Computed values

Within one-shot HSE06 on r²SCAN+rVV10 orbitals and geometries, a free-standing (112) film of 8 cation layers cut from tetragonal (P42/nmc) HfO2 (indexed on a 3.6 × 3.6 × 5.2 Å cell, with 4 H2O taken up on each face per 36 Å² cell) (remark: this method missed its lab check; it may have no barrier to the lower form; some molecules are loosely bound and turn easily; sensitive to the arrangement of H; only metastable; the k-mesh can miss a band edge) is found to have an ionisation energy (from the bulk band edge, mean of both faces) of 7.01 eV. a freestanding ZrO2 membrane with (100) faces and 6 cation layers, derived from the monoclinic P21/c polymorph (with 2 × (O replaced by NH) on each face per 28 Å² cell) was studied in one-shot HSE06 on r²SCAN+rVV10 orbitals and geometries (remark: this method missed its lab check; sensitive to the arrangement of H; the k-mesh can miss a band edge), where its ionisation energy (from the bulk band edge, mean of both faces) equals 6.89 eV. a vacuum-separated Hf0.5Zr0.5O2 (110) slab containing 4 cation planes and constructed from the non-centrosymmetric orthorhombic structure (space group Pca2_1) (polar axis c, Hf and Zr in alternate planes, bare) was studied in HSE06 on r²SCAN+rVV10 geometries (remark: not checked against measurements; the k-mesh can miss a band edge), where its ionisation energy (mean of both faces) equals 6.70 eV, its electron affinity (mean of both faces) equals 1.53 eV and its computed band gap (counting any surface states) equals 5.17 eV.